Calculated properties

Within DFT-r2SCAN, TmCuIn₂ [I4/mmm] is found to have a bulk modulus K of 76 GPa.